Computed values

compound	symmetry	system	functional	calculated maximum bandgap in the neighbourhood of the Fermi energy [eV]	calculated electronic gap between occupied and empty levels [eV]
Zn4S3Se	Cm, No. 8	-	DFT-PBEsol	1.700	1.700
sodalite-type tetracalcium trialuminate	-	Ga(Al) center, 1 in 12	DD-r2SCANH	7.598	7.598
Zn2GeSiP4	I-4	Sn substituting for Si, 1 in 4	DFT-PBEsol	1.058	1.058
RhTe6Cl3	R-3c, No. 167	neutral Te(i) center, 40-atom cell	DFT (LDA)	0.893	0.893